Simulation summary

With PBE, we obtain for the (001) surface of CoFe (Imma) (7.9 Å film) a magnetic moment of 2.23 μB/atom. With SevenNet-l3i5 (machine-learned potential), we obtain for Fe3Ni4 (R3m, rhombohedral) an elastic stiffness constant C44 of 65.68 GPa. Calculations on the (100) face of CoPd (Pmmn, orthorhombic) (6.6 Å film) with LDA yield a calculated E_gap of 0.00 eV. In experiments on bulk Pd0.5Co0.5 (alloy), the band gap is 0 eV (metallic, no gap). Calculations on a slab cut parallel to the (10-10) plane of gallium(III) nitride (GaN) (about 14 Å thick, with Al for the outermost Ga) with PBE+D3 yield an ionisation energy of 5.36 eV. Calculations on a two-dimensional structure of magnesium aluminum hydride (MgAl2H8) (P-3m1, trigonal) (2 layers) with r2SCAN+D3(BJ) yield a calculated E_gap of 5.33 eV. With PBEsol, we obtain for ordered Zr0.5Ti0.5Se2 (Cmmm, orthorhombic) a calculated E_gap of 0.00 eV. With PBEsol, we obtain for the (010) surface of SrTaNO2 (Pmc21) (23.0 Å film) a mean NN distance of 2.052 Å, an extent of the slab's atomic coordinates along the surface normal of 22.06 Å and a smallest interatomic separation of 1.787 Å. With PBE, we obtain for Sb3O7F (Cmmm) an average volume per atom of 12.4 Å^3/atom.